With r²SCAN, we obtain for Pt₃In (P6₃/mmc) a main component V_zz of the EFG tensor at In of -0.39 ×10²¹ V/m², an asymmetry parameter η of the In EFG tensor of 0.00, a magnitude of the In quadrupole coupling constant of 7.32 MHz and a highest In NQR frequency of 1.22 MHz.
With r²SCAN, we obtain for Fe₂SnP (Pmmn) a main component V_zz of the EFG tensor at Fe of -5.04 ×10²¹ V/m², an asymmetry parameter η of the Fe EFG tensor of 0.36, a main component V_zz of the EFG tensor at Sn of -11.5 ×10²¹ V/m², an asymmetry parameter η of the Sn EFG tensor of 0.23, a main component V_zz of the EFG tensor at P of 1.05 ×10²¹ V/m² and an asymmetry parameter η of the P EFG tensor of 0.78.
Calculations on In₅GaBr₆ (C2/m) with r2SCAN+rVV10 yield a main component V_zz of the EFG tensor at Ga of 3.22 ×10²¹ V/m², an asymmetry parameter η of the Ga EFG tensor of 0.17, a magnitude of the Ga quadrupole coupling constant of 13.3 MHz and a highest Ga NQR frequency of 6.69 MHz.
With r²SCAN, we obtain for CuPtSbS₂ (Cmc2₁) a main component V_zz of the EFG tensor at Cu of 1.97 ×10²¹ V/m², an asymmetry parameter η of the Cu EFG tensor of 0.74, a magnitude of the Cu quadrupole coupling constant of 10.5 MHz, a highest Cu NQR frequency of 5.71 MHz, a main component V_zz of the EFG tensor at Sb of 24.2 ×10²¹ V/m² and an asymmetry parameter η of the Sb EFG tensor of 0.11.
With r²SCAN, we obtain for Mn₂Sn (Pnma) a main component V_zz of the EFG tensor at Sn of 8.78 ×10²¹ V/m² and an asymmetry parameter η of the Sn EFG tensor of 0.01.
With r2SCAN+rVV10, we obtain for Rb2NaSbCl6 (Fm-3m) a main component V_zz of the EFG tensor at Rb of 0.00 ×10²¹ V/m², a main component V_zz of the EFG tensor at Na of 0.00 ×10²¹ V/m², a main component V_zz of the EFG tensor at Sb of 0.00 ×10²¹ V/m², a main component V_zz of the EFG tensor at Cl of 9.40 ×10²¹ V/m², an asymmetry parameter η of the Cl EFG tensor of 0.00 and a magnitude of the Cl quadrupole coupling constant of 18.6 MHz.
Calculations on ScRh₃ (Pm-3m) with r²SCAN yield a main component V_zz of the EFG tensor at Sc of 0.00 ×10²¹ V/m², a main component V_zz of the EFG tensor at Rh of -6.00 ×10²¹ V/m² and an asymmetry parameter η of the Rh EFG tensor of 0.00.
With r²SCAN, we obtain for Li₁₃P₄N₁₀Br₃ (Fm-3m) a main component V_zz of the EFG tensor at P of -5.61 ×10²¹ V/m², an asymmetry parameter η of the P EFG tensor of 0.00, a main component V_zz of the EFG tensor at Br of -8.65 ×10²¹ V/m², an asymmetry parameter η of the Br EFG tensor of 0.00, a magnitude of the Br quadrupole coupling constant of 64.6 MHz and a highest Br NQR frequency of 32.3 MHz.
With r²SCAN, we obtain for LaIrGa (Pnma) a main component V_zz of the EFG tensor at La of 5.44 ×10²¹ V/m², an asymmetry parameter η of the La EFG tensor of 0.09, a magnitude of the La quadrupole coupling constant of 27.1 MHz, a highest La NQR frequency of 5.80 MHz, a main component V_zz of the EFG tensor at Ga of 3.79 ×10²¹ V/m² and an asymmetry parameter η of the Ga EFG tensor of 0.99.
Calculations on La₆As₃P₂Te (C2/m) with r2SCAN+rVV10 yield a main component V_zz of the EFG tensor at P of -0.20 ×10²¹ V/m², an asymmetry parameter η of the P EFG tensor of 0.38, a main component V_zz of the EFG tensor at Te of -1.14 ×10²¹ V/m² and an asymmetry parameter η of the Te EFG tensor of 0.40.
With r2SCAN+U, we obtain for Mn₃V(PO₄)₆ (R3) a main component V_zz of the EFG tensor at V of -0.16 ×10²¹ V/m², an asymmetry parameter η of the V EFG tensor of 0.03, a magnitude of the V quadrupole coupling constant of 0.197 MHz and a highest V NQR frequency of 0.042 MHz.
Calculations on SrCa₂PdPt₆B₂ (R-3m) with r²SCAN yield a main component V_zz of the EFG tensor at Sr of 9.90 ×10²¹ V/m², an asymmetry parameter η of the Sr EFG tensor of 0.00, a magnitude of the Sr quadrupole coupling constant of 73.0 MHz, a highest Sr NQR frequency of 12.2 MHz, a main component V_zz of the EFG tensor at Ca of -0.30 ×10²¹ V/m² and an asymmetry parameter η of the Ca EFG tensor of 0.00.
With r²SCAN, we obtain for Ca2MnIr3Si4 (P-4m2) a main component V_zz of the EFG tensor at Ca of 1.17 ×10²¹ V/m², an asymmetry parameter η of the Ca EFG tensor of 0.01, a magnitude of the Ca quadrupole coupling constant of 1.15 MHz, a highest Ca NQR frequency of 0.247 MHz, a main component V_zz of the EFG tensor at Mn of 2.35 ×10²¹ V/m² and an asymmetry parameter η of the Mn EFG tensor of 0.00.
With r²SCAN, we obtain for AgAu (Pmma) a main component V_zz of the EFG tensor at Ag of 1.61 ×10²¹ V/m² and an asymmetry parameter η of the Ag EFG tensor of 0.44.
With r2SCAN+rVV10, we obtain for Ra₆Se₅S (C2/m) a main component V_zz of the EFG tensor at S of 0.035 ×10²¹ V/m², an asymmetry parameter η of the S EFG tensor of 0.10, a magnitude of the S quadrupole coupling constant of 0.059 MHz and a highest S NQR frequency of 0.030 MHz.
With r²SCAN, we obtain for ScHfCu₂Sn₂ (P3m1) a main component V_zz of the EFG tensor at Sc of -2.28 ×10²¹ V/m², an asymmetry parameter η of the Sc EFG tensor of 0.00, a magnitude of the Sc quadrupole coupling constant of 12.1 MHz, a highest Sc NQR frequency of 2.60 MHz, a main component V_zz of the EFG tensor at Hf of -12.8 ×10²¹ V/m² and an asymmetry parameter η of the Hf EFG tensor of 0.00.